Computed values

| compound | symmetry | case | theory | computed E_gap [eV] | experiment |
|---|---|---|---|---|---|
| Pb5Si4C | Imm2 | in the Sn5Si4C lattice | DFT-HSE06 | 0.0 | - |
| Mg3SnSe4 | I-42m | - | DFT-r2SCAN | 1.3 | - |
| Cs5AuO2Te | P4/mmm | -0.75% uniaxial deformation along [001] | ωB97X | 6.2 | - |
| MgMnMo2O8 | P2 | -0.5% equibiaxial strain in (010) | DFT-HSE06 | 2.5 | - |
| Bi2CN2O2 | P-3m1 | -1.2% equibiaxial strain in (10-10) | BEEF-vdW | 2.1 | - |
| LaAgPb | P63mc | - | OFR2 | 0.0 | - |
| Ni7AuSn8 | P-3m1 | - | DFT-HSE06 | 0.0 | - |
| ScTaAu8 | P4/m | - | HSEsol | 0.0 | - |
| Ti4MnMoNi2 | P4/mmm | - | r2SCAN+rVV10 | 0.0 | - |
| Tl2MnSnTe4 | I-42m | - | DFT-HSE06 | 1.1 | - |
| Ti3CoPt2Si3 | P3m1 | +2% equibiaxial strain in (0001) | DFT-HSE06 | 0.0 | - |
| InAl4PAs4 | Imm2 | - | SCAN | 1.6 | - |
| Bi3As5Te6 | Pm | (001)-plane biaxial strain: +2%, cell clamped out of plane | HSE12 | 0.0 | - |
| Al6TeSe2S3 | P3m1 | on the lattice of Ga6TeSe2S3 | r2SCAN+D3(BJ) | 0.7 | - |
| Sc3Ti5N8 | R-3m | -1% uniaxial deformation along [1-100] | N12 | 0.0 | - |
| Lu3PBi2 | P-3m1 | -1.5% equibiaxial strain in (0001) | vdW-DF-cx | 0.0 | - |
| HfMoZr4N6 | Pm | -1.2% uniaxial strain along [001] | HISS+SOC | 0.0 | - |
| Pu | Fddd | +3.6% biaxial strain in the (010) plane | TASK | 0.0 | unstrained Pu (γ, orthorhombic, Fddd): band gap 0 eV (metallic, no gap) |
| Ni3Tl2SeS | R3m | in the Pd3Tl2SeS lattice | PBEsol+DMFT | 0.0 | - |
| Ti2TaMoC3 | P-1 | (010)-plane biaxial strain: +1%, cell clamped out of plane | DFT-r2SCAN | 0.0 | - |
| HfTi2VO8 | C222 | - | SCAN | 0.5 | - |
| Sb2Si3S9 | P63/m | +2% biaxial strain in the (0001) plane | DD-PBE0 | 2.9 | - |
| Y2Nb3FeGe4 | C222 | - | DFT-PBEsol | 0.0 | - |
| Zn2CdO3 | Cmc21 | - | HSE06@PBE | 1.9 | - |
| Rb3TaTe4 | I-43m | - | DFT-r2SCAN | 1.6 | - |
| Zn2In2GaGe | P1 | +1.6% biaxial strain in the (001) plane, other dimensions held | DFT-HSE06 | 0.0 | - |
| SrMg2Au2Si2 | R-3m | - | DFT-r2SCAN | 0.0 | - |
| dry ice (carbon dioxide) | - | at 1.5 GPa | MS2 | 7.4 | - |
| Ag2CeN2 | P-3m1 | -2.4% biaxial strain in the (0001) plane | DFT-HSE06 | 0.0 | - |
| AuInGa4Se8 | P-42m | - | DFT-HSE06 | 1.0 | - |
| Heusler NbCo2Al | Fm-3m | - | DFT-HSE06 | 0.0 | - |
| CV2 | P-3m1 | - | MS0 | 0.0 | VC0.5 (alloy, orthorhombic, Pbcn): band gap 0 eV (a metal, no gap) |